## subsurface interstitial H under the Al-terminated γ-TiAl(110) surface, indices of the four-atom cell, 1.5 H atoms/nm², most stable site 2.15 to 4.3 Å deep
rev-vdW-DF2 results
vibrational frequency of H in the fixed host (lowest of three modes): 1020 cm⁻¹
vibrational frequency of H in the fixed host (middle of three modes): 1226 cm⁻¹
vibrational frequency of H in the fixed host (highest of three modes): 1602 cm⁻¹

## gaseous WCl(OH)⁻, quartet, anion of: chloro(hydroxo)tungsten
ωB97X-D3(BJ) results
zero-point energy: 0.344 eV

## gas-phase reaction Si(CH3)3(N(CH3)2) → Si(CH3)3(NCH3) + CH3
PBE0-D3(BJ) results
reaction enthalpy at 298 K: 341.4 kJ/mol
reaction entropy at 298 K and 1 bar: 186 J/(mol K)

## a polycrystalline bcc Mo interconnect line with a 1 nm nonconducting liner, trench twice as deep as wide, 295 K, diffuse walls, grains as long as the conductor is wide
r2SCAN + a Boltzmann-Landauer line model results
remark: not checked against measurements; some of the line model's inputs missed their lab checks; the comparison may favor copper; the grain boundaries' resistance may not be converged
ratio of its resistance to that of a Cu line with a 1 nm liner (10 nm wide trench): 2.33
ratio of its resistance to that of a Cu line with a 1 nm liner (20 nm wide trench): 2.45
ratio of its resistance to that of a Cu line with a 1 nm liner (50 nm wide trench): 2.71

## bare Cu(111), Br atom (bonded to Zr, and to 2 Cu of the surface; one of 2 alike) of intact adsorbed ZrBr4, coverage 1.14 per nm²
RPBE ΔSCF on r2SCAN+rVV10 geometries results
remark: not checked against measurements
core-level Br 3d5/2 binding-energy shift (relative to Br bonded to Zr in gaseous ZrBr4, after adding the adsorbate-free surface's work function): -2.31 eV

## aqueous conversion of [Ni(C2H7O7P2)(H2O)5]⁺ (octahedral, triplet, ligand bound by 1 phosphoryl O, protonated at alcohol O and phosphoryl O ×3) to [Ni(C2H7O7P2)(H2O)4]⁺ (octahedral, triplet, ligand bound by 2 phosphoryl O, protonated at alcohol O and phosphoryl O ×3), balanced by liquid water; ligand, in any protonation state: 1-hydroxyethane-1,1-diphosphonate
PBE0-D3(BJ)/SMD//B3LYP-D4 with no outer waters results
remark: not checked against measurements
standard Gibbs energy change at 25 °C: -5.5 kJ/mol

## subsurface interstitial H under the Ni-terminated δ-Ni2Si(100) surface, axes b < a < c, 1.9 H atoms/nm², most stable site up to 2.15 Å deep
rev-vdW-DF2 results
height of H above the clean surface's top atoms: -1.23 Å
distance from H to the nearest Ni: 1.64 Å
distance from H to the nearest Si: 1.93 Å
Bader charge of H: -0.23 e

## Hf0.5Zr0.5O2 with the monoclinic P21/c structure, Y acceptors on 12.5% of the cation sublattice, O-site vacancies (3.12%) providing charge compensation, cell and ions relaxed to zero stress, single Hf14Zr14Y4O62 SQS cell
r²SCAN results
remark: not checked against measurements
mean optical permittivity: 4.55

## dissociative attachment process e + NbOBr → Br⁻ + NbO in the gas phase
B2GP-PLYP-D3(BJ)//ωB97X-D3(BJ) results
remark: not checked against measurements
thermochemical threshold energy at 0 K: 0.69 eV

## Zr at the coincidence interface of Mo(001) with TiN(001), substituting for Mo 1.8 Å from the interface plane, one solute atom per 0.79 nm², matched at 8:9 surface cells, rotated by 45°, TiN strained by -0.7% and -0.7%
r²SCAN results
remark: not checked against measurements; an idealized interface, with no sites tried inside the TiN
segregation energy from a substitutional site in bulk Mo (negative if bound): 0.11 eV

## Pca2₁ HfO2 with 18.8% In on cation sites, compensated by vacancies on 4.69% of O sites, at zero stress, single quasirandom Hf26In6O61 supercell without domain walls, tensor axes: 1 long axis, 3 along P (P = 0 in fluorite)
HSE06 results
remark: not checked against measurements; the polar phase is strongly distorted
piezoelectric constant d31: -2.1 pm/V
piezoelectric constant d32: -1.1 pm/V
piezoelectric constant d15: 1.1 pm/V
piezoelectric constant d24: 12.8 pm/V

## periclase (MgO), Mg vacancy defect, Q = +2, spin-2 state, approximately tetragonal D_4h symmetry
DD-PBE0 on HSE06 geometries results
remark: HSE06, which gave the structure, may spread the hole too far
net spin on all the Mg atoms: -0.06 electrons
net spin on all the O atoms: 4.06 electrons